Crystal & Symmetry & System & Method & Remark & Result & expt. \\
\hline
cubic YSn$_3$ & - & fixed YIn$_3$ cell & DFT-PBE & - & calculated band-gap energy 0.00 eV & - \\
wurtzite AlP & P63mc & - & rSCAN & - & calculated band-gap energy 2.29 eV & AlP (zincblende, F-43m): band gap 2.43 eV (300 K, indirect) \\
NbCoNiSi2 & I-4m2 & on the lattice of HfCoNiSi2 & DFT-PBEsol & - & density of states N(E) averaged over approximately E$_F$ ± 0.2 eV 0.656 states/eV per atom; spin polarisation of the electronic states near the Fermi level -1.34 %; largest local magnetic moment (spin contribution) 0.503 μ_B & - \\
rock-salt NbC & Fm-3m & - & DFT-PBEsol & without LO-TO splitting & top zone-centre optical mode 542 cm-1 & zone-centre TO phonon 17 THz, or 567 cm⁻¹ (zone-centre optical mode, TO and LO not distinguished) \\
TiSi$_3$O$_8$ & P3m1, No. 156 & - & DFT (LDA) & - & calculated band-gap energy 4.26 eV & - \\
W$_2$SSe$_2$Te & P3m1, No. 156 & P3m1 ordering, 17% unlike pairs & SevenNet-l3i5+D3(BJ) (machine-learned potential) & - & heat of formation -0.51 eV atom⁻¹ & - \\
KMgYN$_2$ & P$\bar{4}$m2, No. 115 & external pressure of 1 GPa & DFT (LDA) & - & average volume per atom 20.1 Å3/atom & - \\
PbSi$_7$C$_8$ & R3m, No. 160 & (0001) plane strained biaxially by -0.5% & DFT-PBEsol & - & calculated band-gap energy 0.00 eV & - \\